First-principles data

* a Si dangling bond (backed by two N and one O) with Al in place of the Si near the interface of SiO2 on Si3N4, 0.7 Å into the amorphous Si3N4 from interface 2: HSE (remark: one site in one model; shallow levels aren't counted; includes a wider rearrangement of the stack) stable defect charge at EF − EV = 0, with EV that of a-Si3N4 0.00 e, most stable charge state when EF lies at the CBM of a-Si3N4 -1 e
* vacant N site near the boundary between non-crystalline Al2O3 and non-crystalline Si3N4, 1.8 Å into the amorphous Si3N4 from interface 2, at a site bonded to 3 Si: HSE (remark: one site in one model; shallow levels aren't counted) stable defect charge at EF − EV = 0, with EV that of a-Si3N4 3 e, most stable charge state when EF lies at the CBM of a-Si3N4 -1 e